First-principles data

Formula, Symmetry, System, Functional, Remark, Result
uncovered monoclinic ZrO₂ (001), -, "etch step SF6(g) → F (on 2 Zr) + SF5 (on 1 O and 1 Zr) (SF6 breaking its S-F bond), 1.07 nm² cell", HSE06-D3(BJ)//r2SCAN+rVV10, "not checked against measurements; the surface is metastable, as it has a lower form", "adsorption energy of the reactant in the initial state, negative when bound -0.35 eV; reaction energy relative to the separated reactants -3.15 eV"
gaseous Hf(OMe)3(OSiMe3)⁺, -, "doublet, cation of: trimethoxo(trimethylsiloxo)hafnium", ωB97X-D3(BJ), -, shortest central atom–ligand distance d(Hf–O) 1.904 Å; maximum centre-to-ligand Hf–O distance 2.051 Å; narrowest O–Hf–O angle 101 degrees; largest O–Hf–O bond angle 113 degrees
pristine (101) facet of anatase TiO₂, -, "surface Ti atom (bonded to 5 O, and to F of the adsorbate; 0.8 Å below the adsorbate-free surface's top heavy atom) beside intact adsorbed HF, coverage 0.86 per nm²", PBEsol ΔSCF on r2SCAN+rVV10 geometries, "its lab check passed, but had no case like this; its calibration, in a metal, may not carry over; less sure for a transition metal in a compound", "Ti 2p3/2 binding energy (referenced to the vacuum level of the adsorbate-free surface, calibrated to one measured line) 463.02 eV"
alpha-Al2O3, R-3c, "Si on Al's site next to interstitial H, net spin 1 μB at charge +1 and 0 μB at charge 0, in a metastable form at charge 0", HSE06 hybrid DFT, "one charge is never the lowest (negative U); such barriers missed their lab check, and real ones can be far lower", "height of the crossing point above the initial-state minimum in the configuration coordinate diagram, electron capture at q = +1 0.22 eV; Marcus barrier for electron capture in charge state +1 0.15 eV; classical hole-capture energy barrier from the crossing of the configuration-coordinate curves, initial charge 0 0.57 eV; Marcus activation energy for hole capture by the defect in charge state 0 0.45 eV"